Calculated properties

P42/mmc PtS(101) on Fm-3m Cs2TeBr6(100) by r2SCAN+rVV10 => work of separation 0.395 J/m², shortest distance across 2.58 Å, interface dipole 2.04 eV
Au(111) on NaF(001) (rock salt structure) by r2SCAN+rVV10 (remark: this method failed a lab check: a work of adhesion's change between two substrates) => work of separation 0.390 J/m², work of adhesion (at most twice the metal's surface energy) 0.395 J/m², contact angle 133 degrees
trigonal PdTe2(0001)/orthorhombic HfGeTe4(010) interface by r2SCAN+rVV10 (remark: this method failed a lab check: work of separation) => work of separation 0.261 J/m²
cubic Nb(110)/hexagonal Al5C3N(0001) interface by r2SCAN+rVV10 (remark: this method failed a lab check: work of separation) => work of separation 2.08 J/m²
rhombohedral ZnTiO3(0001)/rhombohedral KNdTe2(10-14) interface by r2SCAN+rVV10 => work of separation 1.03 J/m², shortest distance across 2.41 Å, interface dipole -0.157 eV
trigonal CaI2(0001)/orthorhombic YF3(101) interface by r2SCAN+rVV10 => work of separation 0.183 J/m², shortest distance across 3.22 Å, interface dipole -0.126 eV
cubic YB6(110)/hexagonal Ru(0001) interface, lattice match 2 by r2SCAN+rVV10 => work of separation 3.92 J/m², shortest distance across 2.06 Å, contact potential 0.452 eV
Ibam Ba2ZnSb2(110) on I-42d CuGaSe2(101) by r2SCAN+rVV10 => work of separation 0.725 J/m², shortest distance across 2.47 Å, interface dipole -1.62 eV
orthorhombic MoO3(100)/tetragonal InGaP2(100) [zincblende (110)] interface by r2SCAN+rVV10 => work of separation 0.436 J/m², shortest distance across 2.29 Å, interface dipole 1.17 eV
film of Co(0001) on LaAlO3(10−14) by r2SCAN+rVV10 (remark: this method failed a lab check: a work of adhesion's change between two substrates) => work of separation 1.42 J/m², work of adhesion (at most twice the metal's surface energy) 1.42 J/m², contact angle 116 degrees
tetragonal AlInP2(100) [zincblende (110)]/cubic BaSnO3(100) interface, lattice match 4 by r2SCAN+rVV10 => work of separation 1.64 J/m², shortest distance across 1.73 Å, interface dipole 0.732 eV
Pm-3m ZrIr3(100) on P63/mmc Ti(10-10), fit 3 by r2SCAN+rVV10 => work of separation 6.44 J/m², shortest distance across 2.35 Å, contact potential 1.09 eV
cubic Au(111)/cubic Si(111) interface by r2SCAN+rVV10 (remark: this method failed a lab check: work of separation) => work of separation 2.67 J/m²
monoclinic Ga2O3(100)/cubic GaN(110) interface by r2SCAN+rVV10 => work of separation 1.81 J/m², shortest distance across 1.84 Å, interface dipole -0.171 eV
Pnma PbBr2(001) on R-3c Al2O3(0001) by r2SCAN+rVV10 => work of separation 0.855 J/m², shortest distance across 2.38 Å, interface dipole -0.0393 eV
hexagonal CdS(11-20)/monoclinic Ta2O5(111) interface by r2SCAN+rVV10 => work of separation 0.668 J/m², shortest distance across 2.20 Å, interface dipole -0.152 eV
hexagonal NiAs(10-10)/rhombohedral InF3(0001) interface by r2SCAN+rVV10 (remark: this method failed a lab check: work of separation) => work of separation 0.112 J/m²
Fm-3m SrTe(100) on R-3m Ba2NF(01-12), fit 2 by r2SCAN+rVV10 => work of separation 0.278 J/m², shortest distance across 3.72 Å, interface dipole 0.475 eV
trigonal Ta2C(0001)/monoclinic La2SiO5(010) interface by r2SCAN+rVV10 (remark: this method failed a lab check: work of separation) => work of separation 1.35 J/m²
tetragonal Si3Ge(110) [diamond structure (100)]/monoclinic As2Te3(001) interface by r2SCAN+rVV10 => work of separation 1.79 J/m², shortest distance across 2.38 Å, interface dipole -0.114 eV
Fm-3m Al(110) on Fm-3m Co2MnGe(111), fit 4 by r2SCAN+rVV10 => work of separation 4.64 J/m², shortest distance across 2.27 Å, contact potential 0.153 eV
hexagonal SrAgP(10-10)/tetragonal SnO(001) interface by r2SCAN+rVV10 => work of separation 0.466 J/m², shortest distance across 2.61 Å, interface dipole -0.386 eV
hexagonal Cd(0001)/cubic ZrW2(111) interface, lattice match 2 by r2SCAN+rVV10 => work of separation 3.12 J/m², shortest distance across 2.83 Å, contact potential -1.20 eV
cubic NbN(100)/cubic BN(100) interface by r2SCAN+rVV10 (remark: this method failed a lab check: work of separation) => work of separation 2.81 J/m²
hexagonal La(0001)/hexagonal AlB2(0001) interface by r2SCAN+rVV10 => work of separation 3.67 J/m², shortest distance across 2.57 Å, contact potential -2.68 eV
hexagonal Tm(0001)/cubic CoAl(111) interface by r2SCAN+rVV10 => work of separation 4.41 J/m², shortest distance across 2.37 Å, contact potential -1.03 eV
cubic RbBr(100)/hexagonal MoSe2(0001) interface by r2SCAN+rVV10 => work of separation 0.232 J/m², shortest distance across 3.62 Å, interface dipole -0.234 eV
hexagonal Mg(10-11)/hexagonal KSnAs(10-10) interface by r2SCAN+rVV10 (remark: this method failed a lab check: work of separation) => work of separation 0.723 J/m²
tetragonal ZrAl3(001)/hexagonal WC(10-10) interface by r2SCAN+rVV10 => work of separation 4.58 J/m², shortest distance across 2.15 Å, contact potential -1.28 eV
cubic Lu2Sn2O7(110)/cubic BaSnO3(110) interface by r2SCAN+rVV10 => work of separation 1.48 J/m², shortest distance across 2.01 Å, interface dipole -0.579 eV
tetragonal WSi2(001)/orthorhombic LaInO3(100) interface by r2SCAN+rVV10 (remark: this method failed a lab check: work of separation) => work of separation 2.46 J/m²
monoclinic TiS3(001)/tetragonal AgLaOS(102) interface by r2SCAN+rVV10 => work of separation 0.506 J/m², shortest distance across 2.61 Å, interface dipole 0.323 eV